DFT results

formula & case & method & remark & result \\
\hline
β-Ga$_2$O$_3$ (C2/m) with substitutional As_Ga at a concentration of 3.2×10²¹ cm⁻³ (8.33% of Ga sites) & ordered array of neutral impurities, 6 nearest-neighbor O, pure host's r2SCAN lattice, local symmetry C$_s$, spin-orbit coupling neglected & r²SCAN & not checked against measurements & calculated centre of gravity of the impurity band in the band gap above the top of the valence band 1.75 eV; calculated E$_{min}$ − E$_{VBM}$ for the impurity band in the gap 1.18 eV; calculated in-gap impurity band maximum above the valence band edge 1.96 eV; proportion of in-gap impurity band states occupied by electrons 100 %; weight of the in-gap impurity states on the As site 29 %; combined contribution of the sites adjacent to the As dopant to the in-gap defect band 58 % \\
sapphire (Al$_2$O$_3$) & arsenic-on-aluminum substitution (As$_{\mathrm{Al}}$), total spin moment of 1 μB in the -3 charge state and 0 μB in the -4 charge state, with a metastable structure in the -4 charge state & HSE06 & one charge is never the lowest (negative U); an unsure charge correction; such barriers missed their lab check, and real ones can be far lower & classical activation energy for electron capture at charge -3, from the CC diagram 0.17 eV; Marcus barrier height for electron trapping at the defect with charge -3 0.16 eV \\